Calculated properties

Formula	Space group	Case	Method	Remark	Summed spin population Σρ(Ge) [electrons]	Summed spin population Σρ(O) [electrons]
rutile GeO2	P4_2/mnm	vacant Ge site (VGe), 0 charge state, spin-1, near-Cs symmetry	HSE06 hybrid DFT	a lower, rearranged state exists; the state is in doubt; the ground state is unsure	0.02	1.98